Simulation summary

formula; symmetry; system; theory; remark; log₁₀ c_eq (dissolved Ar atoms per host atom, T = 100 °C); log₁₀ c_eq (dissolved Ar atoms per host atom, T = 400 °C); log₁₀ c_eq (dissolved Ar atoms per host atom, T = 800 °C)
titanium mononitride; Fm-3m; Ar_i center, Ar takes a site of N and pushes that atom out, under 1 bar of Ar, if no compound forms; r2SCAN; "not checked against measurements; the small cell strains the interstitial, raising its energy"; -206.0; -116.9; -75.5
metallic rhodium; Fm-3m; Ar_i center, under 1 bar of Ar, if no compound forms; r2SCAN; "not checked against measurements; the small cell strains the interstitial, raising its energy"; -175.2; -100.3; -65.5
NiAl; Pm-3m; interstitial Ar, under 1 bar of Ar, if no compound forms; RPBE on rescaled r2SCAN geometries; "not checked against measurements; the small cell strains the interstitial, raising its energy"; -159.1; -91.0; -59.4
molybdenum; Im-3m; Ar–vacancy complex, vacancies in equilibrium, under 1 bar of Ar, if no compound forms; r2SCAN; not checked against measurements; -121.0; -69.8; -46.0